When the rhombohedral La2SbSe(11-20) surface (R-3m) (6.6 Å film) is calculated with TM (remark: doubtful: it includes the strain energy of another functional's geometry), the surface energy is 1.06 J/m².
We ran HSE06 on the trigonal GaZn2Sc3(11-20) surface (P-3m1) (4.7 Å film) (remark: doubtful: it includes the strain energy of another functional's geometry) and found that its surface energy is 1.45 J/m².
When a neutral P vacancy (site 3 of 3) in In5P3AsSb (Cm) (30-atom cell, from the pure elements) is calculated with r2SCAN+D4 (remark: doubtful: it includes the strain energy of another functional's geometry), the defect formation energy is 2.92 eV.
When the tetragonal Zn2AuMg3(110) surface (P4/mmm) (9.3 Å film) is calculated with LDA (VWN), the calculated band gap is 0.00 eV.
We ran r2SCAN+SOC on the tetragonal AgMgBa(100) surface (P4/nmm) (4.7 Å film) (remark: doubtful: this method may have relaxed the cell to another structure than the given one) and found that its surface energy is 0.51 J/m².
When the (110) surface of Rb4HfTe4 (I-42m) (15.7 Å film) is calculated with r2SCAN, the surface energy is 0.21 J/m².
When Te(Zr) in monoclinic ZrS3 (P21/m) (1 in 8) is calculated with LDA (remark: doubtful: it includes the strain energy of another functional's geometry), the substitution energy is 6.42 eV.
We ran MACE-MPA-0 (machine-learned potential) on In(Al) in trigonal Al2AgCo (P-3m1) (1 in 18) and found that its substitution energy is 1.01 eV.
We ran r2SCAN on the orthorhombic RhIr5(110) surface (Amm2) (4.6 Å film) (remark: doubtful: it includes the strain energy of another functional's geometry) and found that its surface energy is 2.73 J/m².
When a neutral Te vacancy in a sheet of ZrTeS4 (36-atom cell) is calculated with HSE06, the electron affinity is 6.56 eV.
When V(Pt)^{0} in tetragonal Al6PtBa (P4/mmm) (32-atom cell, from the pure elements) is calculated with PET-MAD-S 1.6 (machine-learned potential), the defect formation energy is 4.50 eV.
We ran optB88-vdW on the orthorhombic Ag2Pd(001) surface (Pnma) (18.1 Å film) and found that its density of states within about 0.2 eV of the Fermi level is 0.336 states/eV per atom.